Computed values

With LDA, we obtain for monoclinic Ga₈TeSSe₆ (space group Cm, #8) (remark: doubtful: it includes the strain energy of another functional's geometry) an energy of mixing from Ga4TeSe3 and Ga4SSe3 in the Cm structure of 3.620 meV/atom.